Computed values

ordered In0.25Al0.75P0.75Sb0.25 (P3m1)
functional: rev-vdW-DF2
average electron effective mass: 0.16 m_0

Ba1 La1 Si2 Zn2 (P-3m1), +1% (0001) biaxial strain
functional: r2SCAN meta-GGA
(0001) out-of-plane strain: -0.619 %